DFT results

Formula & Symmetry & Case & Functional & Remark & Result & lab value \\
\hline
MoPt2-type Ni2Cr & Immm & - & HSE06 & without LO-TO splitting & top zone-centre optical mode 293 cm-1 & - \\
ZnSr2Ba & I4/mmm & - & PBEsol & - & longitudinal sound velocity v_l (polycrystalline) 2.883 km s⁻¹; speed of sound (shear waves, polycrystal) 1.738 km s⁻¹; Debye characteristic temperature from elastic data 165.7 K & - \\
PbSrBa2Te3S & Pm & - & r2SCAN & - & enthalpy of formation -1.74 eV/atom & - \\
Cu6PdGe & P-6m2 & - & MACE-MPA-0 (machine-learned potential) & - & G_H 37.96 GPa; VRH-averaged elastic modulus E 103.8 GPa; elastic stiffness c11 187.7 GPa; elastic stiffness c12 115.8 GPa; elastic stiffness c13 90.24 GPa; elastic stiffness c33 207.5 GPa & - \\
Zr3TiO8 & I-42m & - & r²SCAN+rVV10 & - & mean atomic volume 11.0 Å³ per atom & - \\
RbBe4As3 & P4/mmm & - & PBEsol & doubtful & average high-frequency dielectric constant 9.024; average lattice thermal conductivity at room temperature 5.012 W/(m K); 300 K lattice thermal conductivity (LTC) transverse to the c axis 6.693 W/(m K); κ_ph ∥ c at room temperature 1.649 W/(m K); average κ_L at room temperature (isotopically pure) 5.030 W/(m K); polarization-averaged long-wavelength refractive index 3.004 & - \\
wurtzite GaN & - & - & DD-RSH-CAM & - & calculated band gap 3.70 eV & band gap = 3.39 eV (wurtzite, 298 K) \\
GaSc2Y2N5 & Immm & - & CAM-B3LYP & - & calculated band gap 4.89 eV & - \\
Zn4YBa & Immm & - & r2SCAN & - & mean atomic volume 23.8 Å³ per atom & - \\
SnCoMn2 & F-43m & -2% biaxial strain in the (111) plane & MS-PBEl & doubtful: the run may have ended in a false, metastable or unconverged electronic or spin state & spin polarisation in the vicinity of the Fermi level -48.73 %; highest spin magnetic moment among all atomic sites 3.656 μB & - \\
AgZnZr6 & Pm-3 & - & MACE-MPA-0 (machine-learned potential) & - & longitudinal sound velocity v_l (polycrystalline) 4.437 km s⁻¹; speed of sound (shear waves, polycrystal) 2.289 km s⁻¹; Debye characteristic temperature from elastic data 278.4 K & - \\
Lu3As2Bi & P-3m1 & - & HISS & - & mean atomic volume 25.2 Å³ per atom & - \\
Cd7S2Se3Te2 & R3m & - & HSE12s & - & mean atomic volume 29.6 Å³ per atom & - \\
AlNiCoNb & F-43m & - & SevenNet-l3i5 (machine-learned potential) & - & enthalpy of formation -0.45 eV/atom & - \\
Al2AsBi & C222 & - & HSE06 & - & calculated smallest direct gap 1.176 eV & - \\
SnCuLaS3 & P21/m & - & r2SCAN & doubtful: it relaxed to a cell whose proportions differ from the given one's by over 8% & calculated smallest direct gap 1.942 eV & - \\